With r²SCAN+rVV10, we obtain for the etch step O3(g) → O (on 1 C) + O2 (on 1 C) (O3 breaking its O-O bond) on bare diamond(100), with symmetric dimers (2×1) (simulation cell with a 1.01 nm² cross-section parallel to the surface) (remark: not checked against measurements; no saddle was found; r2SCAN+rVV10's magnetism here may be an artefact) a ΔE‡ relative to the initial state of 0.00 eV. Calculations on interstitial H near the interface of SiO2 on relaxed Si0.5Ge0.5(001) (0.3 Å into the Si0.5Ge0.5 from interface 1, bonded to 2 Si at charge +1, bonded to 1 Si at charge -1, Fermi level at the VBM of Si0.5Ge0.5, against H2 molecules) with HISS (remark: one site in one model; not checked against measurements) yield a ΔH$_f$ (q = +1) of 0.53 eV, a ΔH$_f$ (q = 0) of 1.48 eV and a ΔH$_f$ (q = -1) of 2.10 eV. Calculations on the Mg-O pair (Mg$_{\mathrm{B}}$–O$_{\mathrm{N}}$) in h-boron nitride (P6$_3$/mmc) (at the measured lattice, charge -1, spin 1/2, about Cs symmetry, nucleus: N with 3 B at 1.43 to 1.48 Å, 1.48 Å from the atom with the most spin, mean of 2 alike) with r²SCAN on HSE06 geometries (remark: in a test radical the isotropic part was over 25% off the all-electron value) yield an isotropic part of the nitrogen-14 hyperfine tensor of 12.9 MHz and a nitrogen-14 anisotropic hyperfine parameter (A∥ − a)/2 of 1.96 MHz. With r²SCAN on HSE06 geometries, we obtain for the Si-vacancy pair (Si$_{\mathrm{Al}}$–v$_{\mathrm{Al}}$) in aluminum nitride (charge state -1, total spin 1/2, approximate point group C1) a combined contribution of all aluminum atoms to the net spin magnetisation of 0.01 electrons, a combined contribution of all nitrogen atoms to the net spin magnetisation of 0.99 electrons and a combined contribution of all silicon atoms to the net spin magnetisation of 0.00 electrons. With r2SCAN, we obtain for an O atom (bonded to 4 Zn; 3.59 Å from the defect) at interstitial H (charge +1; as a hydroxyl; nearest metals Zn at 2.5 Å, Ga at 2.5 Å, Zn at 2.6 Å, Zn at 2.9 Å and Zn at 3.1 Å) in amorphous ternary oxide containing gallium and zinc in a mole ratio of 1 to 2 (remark: not checked against measurements; a learned potential made the glass; without the cell's charged background, about 0.2 eV higher per unit of positive charge; with the core hole its sign may differ) an O 1s BE shift (initial state only) vs. mean O BE of the defect-free film of -0.39 eV and an initial-state chemical shift of the O 1s XPS binding energy from the same atom's defect-free value of 0.20 eV. Calculations on the band of the rock of NH2 bonded to Si (4 modes per cell) at the reacting site after the step N-H* + SiMe3(NMe2) → N-SiMe3* + HNMe2 on amorphous Si$_3$N$_4$ surface terminated with 4.3 NH$_2$ and 4.3 NH groups per nm² (cell covering 1.2 square nanometres) with r²SCAN+rVV10 (remark: such values missed their lab check in r2SCAN+rVV10; one small patch, and a learned potential made the glass; the product may have lower forms) yield an intensity-weighted harmonic frequency ΣI_iω_i/ΣI_i of 919 1/cm and a harmonic frequency of the deuterated isotopologue (D replacing H) of 713 1/cm. Calculations on the C-Cd pair (C$_{\mathrm{P}}$–Cd$_{\mathrm{In}}$) in indium phosphide (charge -1, spin 1/2, about C3v symmetry, nucleus: In with 4 P at 2.55 to 2.57 Å, 6.57 Å from the atom with the most spin, mean of 3 alike) with DD-PBE0 on HSE06 geometries (remark: the isotropic part lacks core polarization) yield a ¹¹⁵In isotropic hyperfine constant of 7.67 MHz and a b(¹¹⁵In) (A∥ = a + 2b) of 3.81 MHz. With B2GP-PLYP-D3(BJ)//ωB97X-D3(BJ), we obtain for the gas-phase dissociative ionization e⁻ + PMe2(NEtMe) → PMe2⁺ + NEtMe + 2 e⁻ (remark: not checked against measurements) a reaction threshold energy from thermochemistry at 0 K of 10.81 eV. Calculations on a Hf atom (bonded to 6 O at 1.92 to 2.35 Å; 3.4 Å from the defect's centre; 1.2 Å into the monoclinic HfO2 from the interface) at an O vacancy (charge 0; 3.4 Å into the monoclinic HfO2 from the interface) in a stack of monoclinic HfO2(001) on amorphous SiO2 with PBEsol ΔSCF on HSE06 geometries (remark: atoms' shifts narrowly missed their lab check; one small model of the interface; the frozen core made Hf's shifts 21% too large in test molecules) yield a ΔE$_B$(Hf 4f) relative to the average inside defect-free monoclinic HfO$_2$ of -0.29 eV, an initial-state Hf 4f binding-energy shift with respect to the mean peak position inside the monoclinic HfO$_2$ without the defect of -0.26 eV and a final-state contribution to the Hf 4f core-level shift relative to the average line inside defect-free monoclinic HfO$_2$ of -0.03 eV. With r2SCAN, we obtain for N on O's site next to a vacancy of O in α-SnO (P4/nmm) (charge +1, atom: Sn with 1 N at 2.15 Å and 2 O at 2.15 to 2.21 Å, 2.2 Å from the defect) a QTAIM atomic charge of Sn in the ground state of 1.18 e and a Δq$_{Bader}$(Sn) relative to the pristine bulk of -0.14 e. With rev-vdW-DF2, we obtain for the band of the bend of CH bonded to two C and Ru (mixed with the C-C stretch of CH bonded to two C and Ru; wag of CH2 bonded to two C; the highest in wavenumber of 5 such; one mode per cell) at the reacting site after the step Si-H* + Ru(EtCp)(dmpd) → Si-Ru(EtCp)* + Hdmpd (dmpd = 2,4-dimethylpentadienyl) on H/Si(100)-(2×1) at 1 ML coverage (one H on each dimerized Si) (cell covering 1.2 square nanometres) (remark: the product may have lower forms) a harmonic frequency ω of 1294 1/cm. Calculations on Ruddlesden-Popper Ca4Ti3O10 ((001) film at 0% biaxial strain, space group P21/c, the ideal Ruddlesden-Popper cell's axes a ≤ b, single domain at 0 K and fixed strain) with r²SCAN+rVV10 with PBEsol's Born charges and ε∞ (remark: this method missed its lab check; the Ruddlesden-Popper cell can't hold tilts that may lower it) yield a minimum principal static relative permittivity of 34.0, a second-largest principal static dielectric constant of 158 and a static relative permittivity ε$_r$ (maximum principal value) of 194.